Formula  Space group  System  Functional  Remark  Result
gaseous (CH3)2CHNCHN  -  -  ωB97M-V//ωB97X-D3(BJ)  not checked against measurements  electron affinity (adiabatic) 1.91 eV
interstitial oxygen near the interface between amorphous HfO₂ and the underlying amorphous InGaZnO₄  -  0.5 Å into the amorphous HfO2 from interface 1, bonded to 1 O + 1 Zn at charge +2, bonded to 1 Hf + 1 In + 1 Zn at charge -2  r2SCAN  one site in one model; shallow levels aren't counted; includes a wider rearrangement of the stack; the defect moves or rebonds away from this site; its depth differs with its charge  stable charge state at the VBM of amorphous InGaZnO₄ 1 e; stable charge state at the CBM of amorphous InGaZnO₄ -2 e
reaction Ta(NH)* → TaN* + H* on N-terminated ε-TaN(10-11)  -  -  harmonic transition-state theory on RPBE//rev-vdW-DF2  -  log₁₀ of the forward rate constant k_f (s⁻¹) at 200 °C 4.3; log₁₀ of the forward rate constant k_f (s⁻¹) at 300 °C 5.8; log₁₀ of the forward rate constant k_f (s⁻¹) at 400 °C 6.8; 300 °C reverse rate constant per site at unit coverages, log10(k/s⁻¹) -1.5
a-Si₃N₄ surface bearing 4.3 NH₂ groups and 4.3 NH groups per nm²  -  reaction N-H* + WF6 → N-WF5* + HF at a full inhibitor layer of acetic acid (bound by AcOH + NH2* → C2H3O2* + NH3; 4.3 per nm²), less one molecule per cell,, 10 Pa gas pressure, 1.16 nm² cell  transition-state theory on r²SCAN+rVV10  not checked against measurements; its edge-sharing tetrahedra may be unusually reactive; one patch of a glass that a learned potential made; the slab has a lower form; with estimated vibrations  Arrhenius parameter E_a for the rate constant from the adsorbed state at 400 °C 1.24 eV; log10 of the prefactor of the reaction from the adsorbed state in s⁻¹ at 400 °C 13.3; log10[k(400 °C)/s⁻¹] for the adsorbed precursor state reacting 3.9; log10(k_rev/s⁻¹) at 400 °C 2.6; −k_B d ln k_des/d(1/T) of the gaseous product at 400 °C 0.61 eV; log₁₀ of the Arrhenius prefactor for desorption of the gaseous reaction product, in s⁻¹, at 400 °C 15.3
amorphous phase of In-Ga-Zn-O with 1:1:4 cation stoichiometry  -  O atom (bonded to 1 Ga and 3 Zn at 1.91 to 2.07 Å), quenched sample no. 1, free of defects  HSE06 on r²SCAN geometries  such values missed their lab check; a learned potential made the glass  C_Q(¹⁷O) -1.47 MHz
rock salt AlN with Sc on 41.7% of the cation sites  -  stress-free, one quasi-random Al28Sc20N48 cell  r²SCAN+rVV10  this method missed its lab check  relative energy (wurtzite phase = 0) 40.0 meV per formula unit
aqueous oxidation of the Si-Si bond of SiH2-Si on an edge of a ten-atom cage cut from silicon and capped with H, as on a (100) face (a cluster model of silicon) by peracetic acid  -  3 additional explicit water molecules, 1 M etchant, single-step oxidation  PBE0-D3(BJ)/SMD//B3LYP-D4  this method missed its lab check  ΔG‡(25 °C, largest rise from reactants or any earlier minimum) 105.6 kJ mol⁻¹; log10 k (Eyring, per bond, k in s⁻¹, 25 °C, 1 M etchant) -5.7
gaseous Cr(PF3)3  -  -  ωB97M(2)//PBE0-D3(BJ)  a ground state's spin is unsure  energy of the singlet relative to the quintet -85.0 kJ/mol; triplet energy relative to the quintet 25.0 kJ mol⁻¹
SrRu₂P₂  I4/mmm, no. 139  r2SCAN-optimized geometry  HSE06 + Boltzmann transport with a constant mean free path  the same calculation in r2SCAN missed its lab check  ordinary Hall coefficient R_0 at 295 K in a weak field parallel to a (negative for electron-like carriers) 4.76 ×10⁻¹⁰ m³/C; ordinary Hall coefficient R_0 in the low-field limit (T = 295 K, H ∥ c, negative for electrons) -6.85 ×10⁻¹⁰ m³/C; orientation-averaged normal Hall coefficient at 295 K (low field, negative for n-type conduction) 0.890 ×10⁻¹⁰ m³/C
anatase polymorph of TiO₂ with 1 O-site vacancy and substitution of 2 Ti by Al per 8 formula units  -  lowest arrangement found, (101) film at +2% biaxial strain, space group P-1, the ideal anatase cell's axes, single domain at 0 K and fixed strain  PBEsol  the same calculation in r2SCAN+rVV10 missed its lab check; for one orientation of the dopants  avg. static dielectric constant κ 19.5; static ε_r perpendicular to the film surface 15.3; static dielectric constant along a 16.1; static permittivity ε_b 23.8; static relative permittivity along the c axis 18.7
gas-phase ligand exchange Ru(dmpd)2 + Al(CH3)3 → Ru(dmpd)(CH3) + Al(dmpd)(CH3)2  -  dmpd: 2,4-dimethylpentadienyl  ωB97X-D3(BJ)  -  d(Ru–C) of the new bond in the first product 2.05 Å; Mayer bond order (MBO) of the newly formed Ru–C bond in the first product 0.91; charge on Ru in the first product from Hirshfeld population analysis 0.41 e; d(Al–C) of the new bond in the second product 1.99 Å; Al–C Mayer bond order in the second product (new bond) 1.44; Hirshfeld partial charge q(Al) in the second product 0.46 e
3C-SiC  -  B substituting for C (B(C)), minimum-energy configuration at every charge state  HSE06  the spin is unsure; a charge isn't stable at this strain; not checked against measurements  (+1/0) transition level above the valence band maximum under +2% biaxial (001) in-plane strain, for the lowest-energy orientation -0.015 eV
H/Si(111) at a coverage of one H on every top-layer Si atom  -  etch step (*Si)3SiH + CF3(g) → (*Si)3Si• + CHF3(g) (CF3• taking H), simulation cell of 1.15 nm²  rev-vdW-DF2//r²SCAN+rVV10  r2SCAN+rVV10 missed its lab check on barriers; no saddle was found; semilocal DFT tends to lower or remove radicals' barriers; the barrier from the intact adsorbed state is unknown  overall barrier height (greatest energy of any state above any preceding one, desorption steps included) 0.15 eV
O-deficient, Sr-doped monoclinic HfO₂ (P21/c), 3.12% of cation sites holding Sr and 1.56% of O sites empty for charge neutrality  -  fully relaxed, single Hf₃₁SrO₆₃ SQS  LDA  not checked against measurements  mean optical dielectric constant 4.93
indium zinc oxide (amorphous, 1 In per 1 Zn)  -  In atom (neighbours O at 2.05, 2.08, 2.14, 2.19 and 2.29 Å; nearest metal Zn at 2.97 Å; 2.9 Å from the defect) at interstitial H (charge 0; as H on metal; nearest metals Zn at 1.8 Å, Zn at 1.8 Å, In at 2.9 Å, In at 3.0 Å and Zn at 3.2 Å)  HSE06 on r²SCAN geometries  a learned potential made the glass; the structure isn't a minimum in HSE06; this method's Ga and In couplings were 30 to 70% too small in two measured radicals; the isotropic part lacks core polarization; this form is never the stable one in HSE06  A_iso(¹¹⁵In) -56.2 MHz; ¹¹⁵In A-tensor principal value (smallest by absolute value) -54.0 MHz; intermediate-magnitude principal value of the ¹¹⁵In hyperfine tensor -55.2 MHz; ¹¹⁵In HFCC (largest-magnitude principal component) -59.5 MHz
gas-phase dissociative ionization e⁻ + AlMeBr → AlMe⁺ + Br + 2 e⁻  -  -  B2GP-PLYP-D3(BJ)//ωB97X-D3(BJ)  not checked against measurements  0 K thermochemical threshold energy 10.64 eV